DFT results

r²SCAN gives an O atom (neighbours Ga at 1.84 Å (which has 4 O), Ga at 1.87 Å (4 O), In at 2.09 Å (5 O)) in amorphous mixed oxide of indium, gallium and zinc in the atomic proportions 1:3:6 (defect-free, quenched sample 2) (remark: not checked against measurements; a learned potential made the glass) an initial-state O 1s binding-energy shift (relative to its element's mean in the defect-free film) of 0.55 eV.